| Compound | Space group | Case | Method | Remark | Result |
|---|---|---|---|---|---|
| wurtzite GaN | - | N_i, global-minimum configuration found for each charge state | r²SCAN | not checked against measurements | V_rel (q = +1, EF = VBM) 13.1 Å³; ΔV_rel (q = +1, EF = EC) 18.8 Å³; gradient of formation energy against tensile biaxial strain, (001) plane, charge +1, p-type limit (EF at VBM) -285 meV/%; strain derivative of the defect formation energy for uniaxial stress along [100] (tensile strain positive), charge state +1, EF at the VBM, minimum over defect orientations -119 meV/%; upper limit over orientations of the formation energy vs. tensile strain slope, uniaxial stress along [100], charge +1, Fermi energy at the valence band edge -50 meV/% |
| Cu | Fm-3m | Se_Cu | r²SCAN | - | defect relaxation volume (216-site supercell) 7.9 Å³; nearest defect atom–Cu distance 2.60 Å; QTAIM charge of the Se defect atom -0.54 e |
| diamond (C) | - | Cl_C, global-minimum configuration found for each charge state | r²SCAN | the spin is unsure | relaxation volume ΔV_rel of the 0 charge state 12.2 Å³; lowest (most negative or least positive) strain derivative of the formation energy among defect orientations, (001) biaxial tension, q = 0 -663 meV/%; largest (most positive or least negative) strain derivative of the formation energy among defect orientations, (001) biaxial tension, q = 0 -586 meV/%; strain derivative of the defect formation energy for uniaxial stress along [110] (tensile strain positive), charge state 0, minimum over defect orientations -399 meV/%; strain sensitivity of the defect formation energy under [110] uniaxial tensile stress, signed maximum over orientations (q = 0) -256 meV/% |
| fcc Co | - | substitutional vanadium impurity | GGA-PBEsol | the same calculation in RPBE missed its lab check | defect relaxation volume 0.4 Å³; biaxial strain coefficient of the formation energy, (111) plane, tensile strain positive -8 meV/%; dE_f/dε (uniaxial stress ∥ [100], tensile ε > 0) -1 meV/% |